First-principles data

| Formula | Symmetry | System | Theory | Result |
|---|---|---|---|---|
| C15 CaAl2 | Fd-3m | - | PBE | density of states within about 0.2 eV of the Fermi energy 0.474 states/eV per atom; structural energy difference relative to the P6/mmm form -74.43 meV per atom |
| Au-Ag-Ga compound AuAgGa2 | Fm-3m | cell parameters taken from AuScGa2 | MS2 | density of states within about 0.2 eV of the Fermi energy 0.369 states/eV per atom; average Fermi velocity 11.55 10⁵ m/s |
| Zn3Sb2 | Pn-3m | - | PBEsol | mean atomic volume 24.4 Å^3/atom |
| WTiO4 (tungsten titanium oxide) | Cmmm | +0.75% strain applied along the [001] axis | PBE | DOS at the Fermi level 0.651 states/eV per atom; elastic strain energy 0.448 meV per atom; stress along the uniaxial loading direction (positive for tension) 1.918 GPa |